With GGA-PBEsol, we obtain for Pd<sub>5</sub>B<sub>2</sub> [C2/c] a formation energy of -0.3 eV/atom. Measurements on it find a formation enthalpy of -179.3 kJ/mol (Mn5C2 type). Calculations on Be<sub>2</sub>SiC<sub>2</sub> [P4<sub>2</sub>/nmc] with r²SCAN yield a formation energy of -0.1 eV/atom.